Calculated properties

Crystal; Case; Method; Remark; Sample-to-sample standard deviation of the sum of the lowest formation energy and the long-range migration barrier, charge state +1 [eV]
H_i defect in amorphous In-Ga-Zn oxide, cation ratio In:Ga:Zn = 5:1:3; Fermi level at the conduction band minimum, against ½H2; HISS; "a learned potential made the glass; the activation energy is too high, to judge by measurements"; 0.10
interstitial H in amorphous In-Ga-Zn oxide (In:Ga:Zn = 4:1:1); Fermi level at the conduction band minimum, against ½H2; DFT-HSE06; "a learned potential made the glass; the activation energy is too high, to judge by measurements"; 0.13